Computed values

When gaseous InBr3(C2H4)⁻ (doublet, in loosely held pieces, anion of: tribromo(ethylene)indium) is calculated with ωB97X-D3(BJ), the shortest In–Br distance is 2.571 Å and the shortest In–C distance is 4.059 Å.